Simulation summary

[DFT (PBEsol)] Mo_3 cluster on NH2/H-terminated Si(100)-(2×1) (one NH2 and one H per dimer, all NH2 on the same side of the dimer row), lowest form found, including any reaction with the surface (remark: the same calculation in r2SCAN+rVV10 missed its lab check; an atom lies within the surface; it reacts with the surface, and a lower structure may well be missing): ΔE per atom relative to bulk metal = 1.73 eV, cohesive energy per atom of the adsorbed cluster, including its bonding to the surface, vs. free atoms (positive = bound) = 5.39 eV
[DFT (PBEsol)] a 4-atom W cluster on β-Si3N4(10-10) with 4.5 NH2 and 4.5 NH per nm², lowest form found, unreacted with the surface (remark: the same calculation in r2SCAN+rVV10 missed its lab check; rests on an intact structure that is metastable against reacting with the surface): ΔE per atom relative to bulk metal = 3.86 eV, cohesive energy per atom of the adsorbed cluster, including its bonding to the surface, vs. free atoms (positive = bound) = 5.28 eV, energy required to break up into separate 2- and 2-atom clusters on the surface = 5.56 eV